Calculated properties

At the MGGAC level, Al2WO6 (P-31m) shows an average electron effective mass of 1.81 m_e.
At the PBEsol level, In4PN2Sb (P-4m2) shows a lowest zone-centre optic mode frequency (negative when imaginary) of 31.27 cm^-1.
According to LDA, Ga5NAs4 (Imm2) has a calculated band-gap energy of 0.00 eV.
According to GW (G0W0@HSE06), YBS3 (C2/m) has a calculated band-gap energy of 2.87 eV.
At the PBEsol level, TlPbGaBr6 (P3) shows a lowest zone-centre optic mode frequency (negative when imaginary) of 26.05 cm^-1, a direction-averaged optical dielectric constant of 4.822 and a polarization-averaged long-wavelength refractive index of 2.196.
At the rVV10 level, C2N2 (Pbca) (at 4 GPa) shows a lowest zone-centre optic mode frequency (negative when imaginary) of 68.20 cm^-1.
At the MGGAC level, ilmenite-type ZnGeO3 (R-3) shows a calculated smallest valence-to-conduction band gap at the same k-point of 3.735 eV.
According to HSE06+D3(BJ), HfSn3S3Se5 (P3m1) (uniaxial strain ∥ [11-20]: +1.5%, transverse dimensions constant) has a calculated band-gap energy of 1.10 eV.